Simulation summary

Formula, Symmetry, System, Theory, Theoretical energy gap [eV]
ordered In0.5Sc0.5N, "P-4m2, no. 115", constrained to the InGaN2 lattice, GW (G0W0 from PBE), 2.35
B2NP, "Amm2, no. 38", under uniaxial strain of -1.5% in the [100] direction, GFN1-xTB (tight binding), 0.83